Computed values

Crystal & Symmetry & Method & Remark & Energy of mixing from Sn3SiO8 and Hf3SiO8 in the R-3 structure [meV/atom] \\
\hline
Hf2SnSiO8 & P-1 & DFT (PBE) & doubtful: the cell and its end members may not have kept one structure & -4.685 \\